Formula  Symmetry  System  Functional  Remark  Result
a-InGaZnO (In:Ga:Zn = 1:3:2)  -  O atom (neighbours Ga at 1.88 Å (which has 5 O), Zn at 2.01 Å (4 O), Zn at 2.02 Å (4 O), Ga at 2.07 Å (4 O); 2.43 Å from the defect) at interstitial H (charge -1; as H on metal; nearest metals Ga at 1.5 Å, Zn at 2.6 Å, Ga at 3.0 Å, Ga at 3.0 Å and Ga at 3.1 Å)  LAK ΔSCF on r2SCAN geometries  not checked against measurements; a learned potential made the glass; usually not the lowest form at this charge; without the cell's charged background, about 0.2 eV higher per unit of positive charge  O 1s core-level binding energy shift relative to the O average in the defect-free film -0.14 eV
amorphous SiO2 with 4.1 OH per nm²  -  Ru atom (in a molecule with no bond to the surface; bonded to 7 C) of intact adsorbed tricarbonyl(1,3-cyclohexadiene)ruthenium, coverage 0.69 per nm²  PBEsol ΔSCF on r2SCAN+rVV10 geometries  not checked against measurements; one small patch, and a learned potential made the glass; the surface is metastable, as it has a lower form; less sure for a transition metal in a compound  core-level Ru 3d5/2 binding-energy shift (relative to Ru bonded to 7 C in gaseous Ru(chd)(CO)3) -0.33 eV
initially bare Si0.5Ge0.5(100), with buckled dimers (p(2×2)), after adsorbing 6.5 HF per nm²  -  removal of one surface atom as GeH2(g), 1.23 nm² cell  r2SCAN+rVV10  not checked against measurements; a rebuilt layer, which a real surface needn't reach; an upper bound; one random arrangement of the alloy  E$_{removal}$ (easiest site found, any ligands from the surface) 3.00 eV
clean TiN(100)  -  ordered monolayer of the thiol C11H24S (R-SH → RS* + ½ H2, R = undecyl), Γ = 3.74 molecules nm⁻², 1/cell  BEEF-vdW on rev-vdW-DF2 geometries  this kind of calculation missed its lab check; such changes were mostly too negative  work-function modification Δϕ due to the coating 1.02 eV
Ir  Fm-3m  Ti-Ti pair (Ti on Ir's site), 108-site supercell, 2.86 Å apart, on lattice sites 2.72 Å apart, sharing 4 host neighbours  PBEsol on rescaled r2SCAN geometries  the same calculation in r2SCAN missed its lab check on indium's pairs in Cu and Ag; the interaction reaches far, so further shells and periodic images may matter  binding energy (positive for attraction) -0.460 eV
unpassivated a-HfO$_{2}$ slab without adsorbates  -  reaction MoOCl4 → MoOCl3* + Cl*, lateral cell area: 1.19 nm²  rev-vdW-DF2//r2SCAN+rVV10  not checked against measurements; one patch of a glass that a learned potential made; other bonds change too  reaction energy from the separated reactants to the adsorbed products -2.98 eV
freestanding (101)-oriented rutile SnO$_{2}$ (P42/mnm) film 5 cation layers thick  -  unpassivated  r2SCAN+rVV10  not checked against measurements; the k-mesh can miss a band edge  mean electron affinity χ of the two faces, referenced to the bulk conduction band minimum 6.03 eV
low-density amorphous InGaZnO$_{4}$ (5.53 g/cm³)  -  In atom (bonded to 5 O; to 6 O without the defect; 2.52 Å from the defect) at an O vacancy (charge +2; the missing O was bonded to 2 In, 1 Ga and 1 Zn; nearest metals Zn at 2.2 Å, In at 2.5 Å, In at 2.6 Å, Ga at 3.0 Å and Ga at 3.3 Å)  LAK on r2SCAN geometries  such values missed their lab check, which had only other elements; a learned potential made the glass; includes a lasting rearrangement of the glass  ¹¹⁵In NMR quadrupolar coupling parameter C_Q 182 MHz
amorphous In-Zn-O with In:Zn = 1:1  -  Zn atom (bonded to 4 O at 1.92 to 2.14 Å), defect-free quenched configuration #1  LAK on r2SCAN geometries  such values missed their lab check; a learned potential made the glass  ⁶⁷Zn quadrupolar coupling constant C_Q 33.4 MHz
HCl adsorbed on 4H-SiC(0001), with one H on each top Si atom  -  coverage 1.02 per nm², intact  rev-vdW-DF2//r2SCAN+rVV10  not checked against measurements  E$_{ads}$ (negative for stable adsorption) -0.12 eV
unpassivated (100) surface of silicon with p(2×2)-ordered asymmetric dimers  -  etch step PF3(g) → F (on 1 Si) + PF2 (on 1 Si) (PF3 breaking its P-F bond), periodic slab with a lateral area of 1.18 nm²  HSE06-D3(BJ)//r2SCAN+rVV10  not checked against measurements  E$_{ads}$ = E(surface + reactant) − E(surface) − E(reactant) -0.99 eV; ΔE$_{r}$ for the best of the sites examined (separated reactants to product) -1.91 eV
clean GaN(10$\bar{1}$0)  -  etch step CH2F2(g) → CH2F (on 1 N) + F (on 1 Ga) (CH2F2 breaking its C-F bond), periodic slab with a lateral area of 0.99 nm²  r2SCAN+rVV10  not checked against measurements  ΔE‡ relative to the adsorbed reactants 1.40 eV; E(TS) − E(separated reactants) 0.68 eV; backward barrier 3.39 eV; overall forward barrier (maximum energy rise between any two states in reaction order) 1.40 eV
reaction of adsorbed cyclopentadienyl to give adsorbed CHCHCHCHCH on the (110) surface of tungsten  -  -  optB88-vdW//rev-vdW-DF2  the same calculation in rev-vdW-DF2 missed its lab check  forward barrier E$_{a}$,fwd, referenced to the adsorbed reactant 0.50 eV
Si–N bond cleavage in SiH$_{3}$–NHSiH$_{3}$ (cluster model of H-rich nitride or polysilazane) by H$_{3}$PO$_{4}$ in aqueous solution  -  explicit solvation by 3 extra waters, 1 molar etchant, direct channel, not via an adduct  r2SCAN-D4/SMD//B3LYP-D4  this method missed its lab check  reactant-complex free energy at 25 °C, referenced to the free reactants 24.6 kJ mol⁻¹; Gibbs free energy of the transition state (Si–O formation, Si–N cleavage) relative to the separated reactants at 25 °C 50.6 kJ mol⁻¹; free energy of the product complex with respect to the isolated reactants at 25 °C -31.2 kJ mol⁻¹
the reaction CH3CH2OH* + Cl* → CH3CH2O* + HCl* on Cu(111)  -  -  RPBE//rev-vdW-DF2  not checked against measurements  ΔE$_{rxn}$ (species adsorbed separately) 0.95 eV
hydroxylated α-Al$_{2}$O$_{3}$(0001) (15.3 bridging OH/nm²)  -  Al atom (in C2H6AlO; bonded to O and C, and to 2 O of the surface) of the adsorbed product of the step O-AlEt2* + H2O → O-AlEt(OH)* + C2H6 (earlier: AlEt3 monomer binds at O-H and loses Et as C2H6), adsorbate coverage of 0.73 per nm²  r2SCAN ΔSCF on r2SCAN+rVV10 geometries  its lab check passed, but had no case like this; the product may have lower forms  Al 2p3/2 core-level shift with respect to the substrate line 0.01 eV; Al 2p3/2 initial-state shift vs. the substrate line -0.35 eV; relaxation contribution to the Al 2p3/2 chemical shift with respect to the substrate peak 0.36 eV
CNC(CH3)NC* → CH3CNC* + CN* on Ru(10-15)  -  -  optB88-vdW//rev-vdW-DF2  the same calculation in rev-vdW-DF2 missed its lab check  forward barrier E$_{a}$,fwd, referenced to the adsorbed reactant 0.58 eV
surface reaction Si$_{3}$H$_{8}$(ads) + Cl(ads) → SiH$_{3}$SiH$_{2}$SiH$_{2}$(ads) + HCl(ads) on Si-terminated IrSi(011) (lattice parameters b < a < c)  -  -  harmonic transition-state theory on optB88-vdW//rev-vdW-DF2  the same calculation in rev-vdW-DF2 missed its lab check on barriers; an adsorbate has partly split; only an estimate, as no saddle converged; further bonds break past the saddle  300 °C reverse rate constant per site at unit coverages, log10(k/s⁻¹) 3.9
aqueous conversion of [Hg(C2H3N3)(H2O)5]²⁺ (octahedral, singlet, ligand bound by 1 ring N, protonated at ring N) to [Hg(C2H3N3)(H2O)3]²⁺ (tetrahedral, singlet, ligand bound by 1 ring N, protonated at ring N)  -  balanced by liquid water; ligand, in any protonation state: 1,2,4-triazole  r2SCAN-D4/SMD//B3LYP-D4 with no outer waters  not checked against measurements  change in standard Gibbs free energy at 25 °C 4.9 kJ mol⁻¹
Mo(NtBu)2(NMe2)2 adsorbed on hydroxylated monoclinic ZrO2(-111), with 4.5 bridging OH per nm²  -  coverage 0.56 per nm², intact  HSE06-D3//r2SCAN+rVV10  not checked against measurements; a bond of the surface opens  E$_{ads}$ (negative for stable adsorption) -2.35 eV
amorphous In-Zn-O with In:Zn = 1:3  -  O atom (bonded to 1 In and 3 Zn; 3.10 Å from the defect) at an O vacancy (charge +2; the missing O was bonded to 2 In and 2 Zn; nearest metals Zn at 1.8 Å, Zn at 2.4 Å, In at 2.6 Å, Zn at 2.6 Å and In at 2.7 Å)  LAK on r2SCAN geometries  such values missed their lab check; a learned potential made the glass  ¹⁷O QCC (C_Q) -0.89 MHz
gaseous ScCl2(NHMe)⁺  -  doublet, cation of: dichloro(methylamido)scandium  ωB97X-D3(BJ)  -  net atomic charge of scandium in the Hirshfeld scheme 0.88 e; Hirshfeld charge per Cl atom -0.14 e; Hirshfeld charge on the methylamido ligand 0.41 e; Hirshfeld N$_{α}$ − N$_{β}$ for the Sc atom 0.05; per-atom Cl Hirshfeld spin population 0.00; Hirshfeld spin population on the methylamido ligand 0.95
Ti(N(CH3)2)3Cp adsorbed on Al-terminated Al3Ti(110)  -  -  rev-vdW-DF2  this method missed its lab check  formation energy referenced to the free CpTi(N(CH$_{3}$)$_{2}$)3 molecule -1.11 eV; reaction energy to form it from solid titanium and gaseous CH$_{4}$, NH$_{3}$ and H$_{2}$ 8.25 eV
gas-phase electron-impact dissociative ionization e + CF$_{3}$OCF$_{3}$ → CF$_{3}$OCF$_{2}$⁺ + F + 2e  -  parent molecule: bis(trifluoromethyl) ether  PBE0-D3(BJ)//ωB97X-D3(BJ)  -  thermochemical threshold at 0 K 13.37 eV
gas-phase reaction HfCl3(OEt) → HfHCl3 + MeCHO  -  -  CCSD(T)//PBE0-D3(BJ)  not checked against measurements; the saddle lies below the separated products  enthalpy of activation at 298 K (one step) 224.2 kJ mol⁻¹
aluminum  No. 225  Mo_Al-H_i pair, 108-site cell, d$_{pair}$ = 3.40 Å, 2 host neighbors in common, CN(H–Al) = 4  r2SCAN  not checked against measurements  binding energy (positive for attraction) 0.095 eV
amorphous MgAl2O4  -  reaction Al-O + H2O → Al-OH + H-O of one molecule with one Al-O bond, at one 1.91 Å bond picked as typical, with the attacked Al bonded to 6 O, and the leaving O to 3 Al and 1 Mg at angles of 91°, 95° and 166° to the bond  r2SCAN on r2SCAN+rVV10 geometries  barely checked against measurements; a learned potential made the glass; other bonds change too; probably about 0.2 eV too low, to judge by coupled cluster on molecules; the search is unsure in glasses with a metal  transition state energy E$_{TS}$ (referenced to the free gas and pristine glass) 2.31 eV
F interstitial in amorphous In$_{2}$O$_{3}$  -  fluoride site in the -1 state, F bound to 2 In (2.11, 2.28 Å), E$_{F}$ at the CB edge, ref. ½F$_{2}$  r2SCAN  a learned potential made the glass; not checked against measurements; one site in one model  formation energy of the defect in the -1 charge state -2.39 eV
monoclinic (P21/c) HfO2 with La on 12.5% of the cation sites and Mo on 6.25% of the cation sites  -  stress-free, one quasi-random Hf26La4Mo2O64 cell  r2SCAN+rVV10  the monoclinic phase is strongly distorted  lattice parameter β of the monoclinic cell 96.4 deg; volume/cation 36.19 Å³
interstitial H near the interface of nitrided SiO2 on 4H-SiC(11-20)  -  6.8 Å into the 4H-SiC from interface 2, bonded to 1 C at charge +1, bonded to 4 Si at charge -1, Fermi level at the VBM of 4H-SiC, against H2 molecules  r2SCAN  one site in one model; not checked against measurements  formation energy, charge state +1 1.06 eV; formation energy, charge state 0 2.98 eV; formation energy, charge state -1 3.83 eV
platinum dialuminide  No. 225  (1 0 0) slab, outer planes as cut: Al2/Pt/Al2/Pt at depths of 0.0/1.5/3.0/4.4 Å  r2SCAN+rVV10//rev-vdW-DF2  not checked against measurements  electron work function 4.05 eV
SiO2 on GaN(1-100)  -  model's 64 N atoms bonded to four Ga in the GaN in a stack  PBEsol on HSE06 geometries  atoms' shifts narrowly missed their lab check; one small model of the interface  mean initial-state N 1s core-level shift (CLS), referenced to the average BE inside the GaN -0.03 eV; lowest initial-state contribution to the nitrogen 1s chemical shift from the mean peak position inside the GaN -0.34 eV; maximum N 1s BE shift in the initial-state approximation, referenced to the mean BE inside the GaN 0.15 eV